epsilon-Ti2N by DFT-PBE -> a 4.953 angstrom, c-axis lattice parameter 3.033 angstrom, density ρ 4.898 g cm⁻³, average nearest-neighbor distance ⟨dNN⟩ 2.079 angstrom, shortest nearest-neighbor distance 2.079 angstrom [expt.: a = 4.94, c = 3.03 Å (ε, tetragonal), density 4.91 g/cm³ (X-ray density)]
SnGe3SSe3 [Pm] by rVV10 -> a 4.460 angstrom, lattice constant b 3.980 angstrom, c-axis lattice parameter 11.35 angstrom
SiGe3 [P3m1], As-for-Ge substitution (site 3 of 9), 1 in 36 by DFT-PBEsol -> a 3.958 angstrom, c-axis lattice parameter 19.51 angstrom, mean dopant-site bond length (CN = 4) 2.499 angstrom, per-atom volume change ΔV/V0 0.325 %
CdZnP2S6 [C2] by PBE+D3(BJ) -> a 6.057 angstrom, lattice constant b 10.49 angstrom, c-axis lattice parameter 6.723 angstrom
Rb2GeS3 [C2/m], Br-for-S substitution (site 1 of 3), 16.7% Br by DFT-PBEsol -> a 13.72 angstrom, lattice constant b 6.822 angstrom, c-axis lattice parameter 10.06 angstrom, avg. dopant–NN distance 2.903 angstrom, per-atom volume change ΔV/V0 4.653 %
Ga4PBi2Sb [I-42m] by DFT-PBEsol -> a 6.031 angstrom, c-axis lattice parameter 12.12 angstrom, density ρ 6.403 g cm⁻³, average nearest-neighbor distance ⟨dNN⟩ 2.510 angstrom, mean interatomic distance between gallium and its 4 nearest neighbouring atoms 2.621 angstrom
CaSc2CO2 [I4/mmm] by DFT-PBE -> a 3.910 angstrom, c-axis lattice parameter 11.92 angstrom
TaMoSe4 [Cm] by r2SCAN+rVV10 -> a 12.95 angstrom, lattice constant b 3.388 angstrom, c-axis lattice parameter 5.880 angstrom, density ρ 7.716 g cm⁻³, average nearest-neighbor distance ⟨dNN⟩ 2.551 angstrom, β angle of the conventional unit cell 98.68 °
stishovite (SiO2) [P42/mnm], B substituting for Si, 1 in 8 by DFT-PBEsol -> a 4.237 angstrom, c-axis lattice parameter 2.659 angstrom, mean dopant-site bond length (CN = 6) 1.919 angstrom, per-atom volume change ΔV/V0 1.139 %
Al2PAs [R3m], Sn-for-Al substitution (next to 3 As and 1 P), 1 in 16 by DFT-PBE -> a 3.992 angstrom, c-axis lattice parameter 39.02 angstrom, mean dopant-site bond length (CN = 4) 2.608 angstrom, per-atom volume change ΔV/V0 1.244 %
Al2Ga2PSb3 [Amm2] by DFT-PBEsol -> a 4.223 angstrom, lattice constant b 8.450 angstrom, c-axis lattice parameter 11.94 angstrom
K2Sn2O3 [I213], In-for-Sn substitution, 1 in 8 by DFT-PBEsol -> a 8.308 angstrom, mean dopant-site bond length (CN = 3) 2.131 angstrom, per-atom volume change ΔV/V0 -0.301 %
Sr2RuFeO6 [Fm-3m] by DFT-PBE (remark: not the ground state) -> a 7.889 angstrom, density ρ 5.793 g cm⁻³, average nearest-neighbor distance ⟨dNN⟩ 2.135 angstrom, mean interatomic distance between strontium and its 12 nearest neighbouring atoms 2.789 angstrom
PbFCl-type GdOBr [P4/nmm], S substituting for Br, 1 in 8 by DFT-PBE -> a 3.903 angstrom, c-axis lattice parameter 8.969 angstrom, mean dopant-site bond length (CN = 18) 3.746 angstrom, per-atom volume change ΔV/V0 -1.702 %
Sn2SSe, nanosheet by DFT-PBE -> a 4.235 angstrom, average nearest-neighbor distance ⟨dNN⟩ 2.643 angstrom, height difference Δz between the highest and lowest atoms 2.755 angstrom, mean interatomic distance between selenium and its 5 nearest neighbouring atoms 2.936 angstrom
Fe2PCl [P4mm] by rev-vdW-DF2 -> a 3.439 angstrom, c-axis lattice parameter 5.664 angstrom, density ρ 4.416 g cm⁻³, average nearest-neighbor distance ⟨dNN⟩ 2.313 angstrom, mean spacing of neighbouring layers 5.664 angstrom